Calculated properties

crystal & space group & system & observed & functional & remark & result \\
\hline
Mg1 Si1 Te4 Tl2(100) slab & I-42m, tetragonal & 12.5-Å-thick slab & - & HISS & - & electron affinity (EA) 4.7 eV \\
ScAsSe & I4/mmm & neutral C interstitial, 30-atom cell, from the pure elements & - & r2SCAN+D3(BJ) & doubtful & energy of formation 4.3 eV \\
Ba1 Ge2 Pd1(11-20) slab & R-3m, rhombohedral & 8.6-Å-thick slab & - & r2SCAN meta-GGA & - & average nearest-neighbor distance 2.756 Å; slab thickness between the outermost nuclei 6.930 Å; smallest interatomic separation 2.514 Å \\
Ba2ZnBi2 & Cmc21 & (100) surface, 9.7 Å film & - & r2SCAN meta-GGA & - & VBM depth below vacuum 3.5 eV \\
Au1 Na1 Se2(100) slab & P2_1/c, monoclinic & 13.6-Å-thick slab & - & r2SCAN meta-GGA & - & surface energy σ 0.3 J m⁻² \\
Cu1 In1 Nb1 Rh1 & F-43m, cubic & - & - & DFT (PBEsol) & doubtful: the gap is so narrow that the bands may be crossed or inverted & computed direct band gap 0.802 eV \\
Ag1 In2 Mn1 Se4 & I-42m, tetragonal & Vac_In^× center, 32-atom supercell, referenced to the pure elements & - & r2SCAN+rVV10 & - & energy of formation -0.6 eV \\
Mg1 Sn1 Zr6 & P-6m2, hexagonal & - & - & r2SCAN meta-GGA & - & enthalpy of formation -0.2 eV atom⁻¹ \\
Cd2 Hg1 Mg1 Te4(11-20) slab & R3m, rhombohedral & 11.5-Å-thick slab & - & r2SCAN meta-GGA & - & surface energy σ 0.3 J m⁻² \\
Hf2 Nb1 S8 Zr1 & P-3m1, trigonal & P_S center (site 1 of 4), 1/24 substitution & - & HSE06+D3(BJ) & - & density of states within about 0.4 eV of the Fermi energy 0.196 states/eV per atom \\
Co6 Nb1 Ti1 & Fm-3m, cubic & Zr_Ti center, 1/4 substitution & - & r2SCAN meta-GGA & - & cell length a 7.179 Å; ⟨dNN⟩ (dopant site, 12-fold coordination) 2.596 Å; relative change in volume per atom 1.432 % \\
TiTa2W8 & C2/m & (100) surface, 15.6 Å film & - & DFT-LDA & - & electron work function 4.3 eV \\
NaAlSi & P4/nmm & neutral Na vacancy, 24-atom cell & - & r2SCAN meta-GGA & doubtful & density of states within about 0.4 eV of the Fermi energy 0.159 states/eV per atom \\
Hg2 Mg1 Se4 Zn1 & I-4, tetragonal & - & - & DFT (PBEsol) & - & harmonic mean of the directional hole effective masses 0.121 m_e; GH 17.19 GPa; polycrystalline Young's modulus (Hill) 46.58 GPa; highest Γ-point phonon frequency of the simulation cell 286.4 cm-1; enthalpy of mixing ΔH_mix from the I-42d end members HgZnSe2 and HgMgSe2 2.325 meV per atom; ν (Hill average) 0.354 \\
Sc2 Zn2 Zr3(11-20) slab & R3m, rhombohedral & 11.9-Å-thick slab & - & r2SCAN meta-GGA & - & surface energy σ 1.5 J m⁻² \\
In2Ga3Sb5 & F222 & Se substituting for Sb (next to 4 In and 2 Sb), 1 in 15 & - & r2SCAN+rVV10 & - & density of states within about 0.4 eV of the Fermi energy 0.366 states/eV per atom \\
Co1 Cu4 Pt2 & P1, triclinic & - & - & MACE-MPA-0 (machine-learned potential) & - & GH 57.20 GPa; polycrystalline Young's modulus (Hill) 153.8 GPa; highest Γ-point phonon frequency of the simulation cell 207.8 cm-1; enthalpy of mixing ΔH_mix from the R3 end members Pt3Cu4 and Co3Cu4 -16.98 meV per atom; ν (Hill average) 0.344; aggregate compressional wave velocity VP 4.342 km s⁻¹ \\
rock-salt InAs(110) slab & Fm-3m, cubic & 8.0-Å-thick slab & InAs (F-43m): surface energy 0.43 J/m² (single crystal, (110) face, indentation) & r2SCAN meta-GGA & - & surface energy σ 0.5 J m⁻² \\
Fe2 Sn13(001) slab & P-1, triclinic & 15.7-Å-thick slab & - & HSE06 hybrid DFT & - & computed bandgap energy 0.0 eV \\
C3 Hf8 N3 S2 & P-3m1, trigonal & C_S^× center, 48-atom supercell & - & HISS & - & density of states within about 0.4 eV of the Fermi energy 0.211 states/eV per atom \\
La2 N4 W1 & Fddd, orthorhombic & - & - & PET-MAD-S 1.6+D3(BJ) (machine-learned potential) & - & frequency of the lowest Γ-point optical mode (negative values denote imaginary frequencies) 57.00 cm-1 \\
Al1 Mg5 Pt6 & Immm, orthorhombic & Ni_Pt center (13-fold site), 1/12 substitution & - & HISS & - & density of states within about 0.4 eV of the Fermi energy 0.183 states/eV per atom \\
Ru3 Si2 W1 & P4/mmm, tetragonal & Ge_Si center, x_Ge = 12.5% & - & BLYP & - & density of states within about 0.4 eV of the Fermi energy 0.451 states/eV per atom \\
Al4 Ir1 Ni1 Ru4(110) slab & P4mm, tetragonal & 4.1-Å-thick slab & - & DFT-LDA & - & computed bandgap energy 0.0 eV \\